[r²SCAN] Pt2As (space group I4/mmm): cell volume per atom = 17.3 Å³ per atom
[r²SCAN] Ca5Ge3O11 (010) surface (space group C2/m): surface energy per unit area = 0.83 J/m²
[HSE06] CdNi2O4 (space group I4_1/amd) (remark: the magnetic order is undecided): magnetization M = 0.00 μB/atom
[r2SCAN+rVV10] RbBiS2 (space group R-3m), neutral S vacancy (VS), sulfur chemical potential at its upper limit: formation enthalpy = 2.51 eV
[r2SCAN+rVV10] CuCd2GaTe4 (110) surface (space group I-42m): surface energy per unit area = 0.42 J/m²
[r2SCAN+rVV10] (AsH3)(As4S4) (space group P1): enthalpy of formation = -0.04 eV atom⁻¹
[a learned potential, on slabs that it relaxed and DFT didn't] CsTi3O6 (space group C2/m): area-weighted surface energy of the Wulff shape (MLIP-relaxed slabs, no DFT relaxation) = 0.65 J/m², percentage area of the dominant form in the equilibrium habit, from slabs optimised with a machine-learned interatomic potential and not DFT = 41 %, flatness of the equilibrium crystal shape from slabs relaxed with a machine-learning potential rather than DFT = 2.03, elongation of the Wulff construction from slabs optimized with a machine learning interatomic potential but not with DFT = 1.31, equilibrium morphology sphericity (slabs optimised by ML potential, not by DFT) = 0.82
[r2SCAN+rVV10] Mg3CrGa12As16 (space group I-43m): enthalpy of formation = -0.35 eV atom⁻¹